DFT results

Task: estimate the PBEsol result for YZrBi [I4/mmm].
Answer: bulk modulus 80 GPa

Q: What does PET-OMAD-S (machine-learned potential) give for Cu2LaMg [P6_3/mmc]?
A: The bulk modulus is 64 GPa.

Task: estimate the PBEsol result for TaTiZn2 [P4/mmm].
Answer: bulk modulus 147 GPa

Task: estimate the PET-OMat-S (machine-learned potential) result for Ge4Pb7Si [P3m1].
Answer: bulk modulus 34 GPa

Task: estimate the HSE06 result for Pb3Si [Pmma].
Answer: bulk modulus 36 GPa

Q: What does HSE06 give for PdPtRu2 [P4/mmm]?
A: The bulk modulus is 292 GPa.

Q: What does PET-OMat-S (machine-learned potential) give for BaCdO2 [P3_121]?
A: The bulk modulus is 68 GPa.

Task: estimate the MACE-MPA-0 (machine-learned potential) result for Sc2Co5NiB4 [Cmmm].
Answer: bulk modulus 220 GPa

Q: What does PBEsol give for CaYPd6Au4 [Immm]?
A: The bulk modulus is 141 GPa.

Q: What does PBEsol give for Cl6In2PbZn [R3]?
A: The bulk modulus is 25 GPa.

Task: estimate the PET-OMAD-S+D3(BJ) (machine-learned potential) result for Al5As4P [I-4m2].
Answer: bulk modulus 76 GPa

Task: estimate the PET-OMAD-S (machine-learned potential) result for Nb8Cu3Ag [I4mm].
Answer: bulk modulus 154 GPa

Q: What does PBEsol give for AlBiCdTe [R3m]?
A: The bulk modulus is 42 GPa.

Q: What does PBEsol give for InAuSn [F-43m]?
A: The bulk modulus is 75 GPa.

Q: What does MACE-MPA-0 (machine-learned potential) give for Cu8Mn [I4/mmm] (remark: not the ground state)?
A: The bulk modulus is 129 GPa.

Q: What does r2SCAN give for LuMoN3 [Cmcm]?
A: The bulk modulus is 162 GPa.